Computed values

When a slab cut parallel to the (001) plane of LaSn (about 13 Å thick, with Sr for the outermost La) is calculated with GGA-PBEsol, the mean distance to the nearest neighbour is 3.127 Å, the height between the outermost atoms is 11.41 Å and the distance from a replaced site to the nearest atom of the rest of the film is 3.413 Å. When monoclinic ScSb3Se4Te2 (space group Cm) is calculated with DFT-LDA, the hole mass (harmonic mean over directions) is 0.838 m_e. We ran r2SCAN meta-GGA on a (010)-oriented orthorhombic Ca6Zn5Ga surface (space group Cmmm) (22.9 Å film) and found that its density of states within about 0.2 eV of the Fermi level is 0.630 states/eV per atom. We ran HSE06 hybrid DFT on a (11-20)-oriented rhombohedral CuGePS surface (space group R3m) (3.7 Å film) and found that its electron affinity is 3.92 eV. When a substitutional Zr impurity at the Ti site (site 2 of 3) in tetragonal Ti5MoCo4 (space group P4/mmm) (1 in 20) is calculated with HSE06 hybrid DFT, the substitution energy is 0.40 eV. When cubic NbWMo2 (space group F-43m) is calculated with GGA-PBEsol (remark: doubtful), the density of states within about 0.4 eV of the Fermi level is 0.505 states/eV per atom. We ran GGA-PBEsol on a (100)-oriented tetragonal CoPt3 surface (space group I4/mmm) (5.7 Å film) (remark: doubtful) and found that its spin polarisation near the Fermi level is -40.84 %. We ran PBEsol+DMFT on NbCu2 (space group P63/mmc) and found that its largest lasting moment of a d shell in the paramagnet is 0.377 μB, its largest instantaneous moment of a d shell is 1.818 μB and its mass enhancement of the quasiparticles is 1.206. When a substitutional Al impurity at the Ni site in tetragonal Ru2NiB2 (space group P4/mbm) (1 in 8) is calculated with r2SCAN+rVV10, the substitution energy is -0.32 eV. We ran r2SCAN meta-GGA on a (001)-oriented orthorhombic Sr2LaF8 surface (space group Immm) (18.2 Å film) and found that its work function is 6.64 eV. We ran GGA-PBEsol on a (11-20)-oriented rhombohedral Ba4N2HBr surface (space group R-3m) (10.0 Å film) and found that its ionization energy is 2.30 eV. We ran PBEsol+DMFT on Ir3Co (space group P-6m2) and found that its largest lasting moment of a d shell in the paramagnet is 0.857 μB and its largest instantaneous moment of a d shell is 1.704 μB. We ran rev-vdW-DF2 on a (110)-oriented cubic TiWMoAl surface (space group F-43m) (8.8 Å film) and found that its density of states within about 0.2 eV of the Fermi level is 0.749 states/eV per atom. When a substitutional B impurity at the C site (next to 4 Ge) in monoclinic Ge6Si5C3 (space group Cm) (1 in 6) is calculated with GGA-PBEsol, the substitution energy is -1.17 eV. When the (110) surface of Li8Pb3 (space group C2/m) (12.1 Å film) is calculated with GGA-PBEsol, the density of states within about 0.2 eV of the Fermi level is 0.276 states/eV per atom. We ran HSE06 hybrid DFT on neutral Sn on the Ag site in tetragonal AgSn4Sb5 (space group I4/mmm) (50-atom cell) and found that its density of states within about 0.4 eV of the Fermi level is 0.397 states/eV per atom. We ran GGA-PBEsol on the (100) surface of Au4AgSn (space group C2/m) (9.6 Å film) and found that its work function is 4.86 eV. When a nanosheet of monoclinic InTaOBr4 (space group C2) (1 layer) is calculated with GGA-PBEsol, the ionization energy is 6.28 eV. When tetragonal ordered K0.5Rb1.5CuAuCl2Br4 (space group P-4m2) is calculated with r2SCAN meta-GGA, the hole mass (harmonic mean over directions) is 0.249 m_e. When the (010) surface of Ni2GaP (space group P21/c) (8.4 Å film) is calculated with HSE06 hybrid DFT (remark: doubtful: it includes the strain energy of another functional's geometry), the surface energy is 1.43 J/m2. When a substitutional Nb impurity at the Cu site in stannite Cu2ZnGeSe4 (1 in 8) is calculated with HSE06 hybrid DFT, the substitution energy is 2.11 eV. When orthorhombic Y2NiGe6 (space group Amm2) is calculated with PET-OMat-S (machine-learned potential), the volume is 19.5 Å³/atom. When YCu3O4 (space group Pm-3n) is calculated with rMS-RPBEl, the density of states within about 0.4 eV of the Fermi level is 0.387 states/eV per atom. We ran EAM (force field) on a (11-20)-oriented rhombohedral Co2Pt2Ni3 surface (space group R3m) (6.5 Å film) and found that its surface energy is 2.39 J/m2.